Cs<sub>2</sub>Cu<sub>3</sub>VF<sub>12</sub> in C2/m by HSE06 hybrid DFT → calculated E<sub>g</sub> (direct) 3.36 eV
KNaAgSb in P2<sub>1</sub>/m by HSE06 hybrid DFT → calculated E<sub>g</sub> (direct) 1.68 eV, calculated E<sub>g</sub>^SOC 1.27 eV, calculated E<sub>g</sub>^dir (with SOC) 1.52 eV
C4H4CdCl2N6 in C2/c by HSE06 hybrid DFT → calculated E<sub>g</sub> (direct) 5.46 eV, calculated E<sub>g</sub>^SOC 5.45 eV
LiSrVF<sub>6</sub> in P-31c by HSE06 hybrid DFT → calculated E<sub>g</sub> (direct) 3.73 eV
Hf<sub>2</sub>ON<sub>2</sub> in P1 by HSE06 hybrid DFT → calculated E<sub>g</sub> (direct) 3.27 eV, calculated E<sub>g</sub>^SOC 3.12 eV, calculated E<sub>g</sub>^dir (with SOC) 3.27 eV
Tb2Co(SO4)2(TeO3)2 in P-1 by HSE06 hybrid DFT (remark: 4f levels left out) → calculated E<sub>g</sub> (direct) 4.80 eV, calculated E<sub>g</sub>^SOC 4.72 eV
Li<sub>6</sub>CaI<sub>8</sub> in Fm-3m by HSE06 hybrid DFT → calculated E<sub>g</sub> (direct) 5.18 eV, calculated E<sub>g</sub>^SOC 4.80 eV, calculated E<sub>g</sub>^dir (with SOC) 4.80 eV
C<sub>13</sub>H<sub>15</sub>Fe<sub>2</sub>O<sub>6</sub>PS<sub>2</sub> in P-1 by r2SCAN+rVV10 → calculated E<sub>g</sub> (direct) 2.60 eV
body-centered orthorhombic beryllium hydride by HSE06 hybrid DFT → calculated E<sub>g</sub> (direct) 6.72 eV, calculated E<sub>g</sub>^SOC 6.72 eV
K<sub>3</sub>NaSn<sub>2</sub>O<sub>6</sub> in C2/m by HSE06 hybrid DFT → calculated E<sub>g</sub> (direct) 4.51 eV, calculated E<sub>g</sub>^SOC 4.34 eV, calculated E<sub>g</sub>^dir (with SOC) 4.51 eV
C<sub>10</sub>H<sub>13</sub>Cl<sub>3</sub>S<sub>2</sub>Se in P-1 by HSE06 hybrid DFT → calculated E<sub>g</sub> (direct) 3.52 eV, calculated E<sub>g</sub>^SOC 3.45 eV
CuAsTe<sub>2</sub> in Pnma by HSE06 hybrid DFT → calculated E<sub>g</sub> (direct) 0.84 eV, calculated E<sub>g</sub>^SOC 0.55 eV, calculated E<sub>g</sub>^dir (with SOC) 0.70 eV
Tm<sub>4</sub>O<sub>4</sub>(BO<sub>3</sub>)Cl in P2<sub>1</sub>/c by r2SCAN meta-GGA (remark: 4f levels left out) → calculated E<sub>g</sub> (direct) 5.57 eV
Sr<sub>2</sub>InMoO<sub>6</sub> in I4/mmm by r2SCAN+U → calculated E<sub>g</sub> (direct) 1.19 eV
Tl<sub>2</sub>CdUS<sub>4</sub> in P2/m by HSE06 hybrid DFT → calculated E<sub>g</sub> (direct) 2.18 eV
InCrSn2Cl8 in P-1 by HSE06 hybrid DFT → calculated E<sub>g</sub> (direct) 2.74 eV, calculated E<sub>g</sub>^SOC 2.67 eV
vanadyl sulfate in P-1 by HSE06 hybrid DFT → calculated E<sub>g</sub> (direct) 1.70 eV
C<sub>15</sub>H<sub>16</sub>BrNO<sub>5</sub> in P-1 by HSE06 hybrid DFT → calculated E<sub>g</sub> (direct) 3.53 eV, calculated E<sub>g</sub>^SOC 3.52 eV
C28H24CoN4O10 in P-1 by HSE06 hybrid DFT → calculated E<sub>g</sub> (direct) 2.78 eV
dimethylammonium trichlorocuprate in P-1 by HSE06 hybrid DFT → calculated E<sub>g</sub> (direct) 2.86 eV
Na<sub>2</sub>GdYO<sub>4</sub> in I-4m2 by HSE06 hybrid DFT → calculated E<sub>g</sub> (direct) 5.67 eV
KMnH<sub>2</sub>BP<sub>2</sub>O<sub>9</sub> in P2<sub>1</sub>/c by HSE06 hybrid DFT → calculated E<sub>g</sub> (direct) 5.68 eV
NaAg<sub>2</sub>AsO<sub>4</sub> in I-42m by r2SCAN meta-GGA → calculated E<sub>g</sub> (direct) 1.06 eV
RbDyZnTe3 in Cmcm by HSE06 hybrid DFT (remark: 4f levels left out) → calculated E<sub>g</sub> (direct) 2.08 eV, calculated E<sub>g</sub>^SOC 1.83 eV, calculated E<sub>g</sub>^dir (with SOC) 1.85 eV
K<sub>3</sub>NpO<sub>4</sub>(O<sub>2</sub>)<sub>2</sub> in P2<sub>1</sub>/c by HSE06 hybrid DFT → calculated E<sub>g</sub> (direct) 2.53 eV, calculated E<sub>g</sub>^SOC 2.48 eV
Tl<sub>2</sub>ScPuSe<sub>4</sub> in P2/m by r2SCAN+rVV10 → calculated E<sub>g</sub> (direct) 0.81 eV, calculated E<sub>g</sub>^SOC 0.69 eV
antiperovskite trisodium oxybromide by HSE06 hybrid DFT → calculated E<sub>g</sub> (direct) 3.38 eV, calculated E<sub>g</sub>^SOC 3.37 eV
Mg2NiO3 in Immm by GW (G0W0@r2SCAN) → calculated E<sub>g</sub> (direct) 5.23 eV, calculated E<sub>g</sub>^SOC 5.12 eV, Z(VBM) 0.68, quasiparticle residue at the bottom of the conduction band 0.68
monoclinic K₃Sr₂UTe₆ in C2/m, #12 by r2SCAN+rVV10 → calculated E<sub>g</sub> (direct) 1.07 eV, calculated E<sub>g</sub>^SOC 1.01 eV
Cs<sub>3</sub>BiF<sub>6</sub> in P2<sub>1</sub>/c by HSE06 hybrid DFT → calculated E<sub>g</sub> (direct) 6.37 eV, calculated E<sub>g</sub>^SOC 5.40 eV, calculated E<sub>g</sub>^dir (with SOC) 5.40 eV
BaAgScS<sub>3</sub> in Cmcm by HSE06 hybrid DFT → calculated E<sub>g</sub> (direct) 2.38 eV, calculated E<sub>g</sub>^SOC 2.16 eV
Fr<sub>2</sub>MnS<sub>2</sub> in Ibam by HSE06 hybrid DFT → calculated E<sub>g</sub> (direct) 3.11 eV, calculated E<sub>g</sub>^SOC 2.93 eV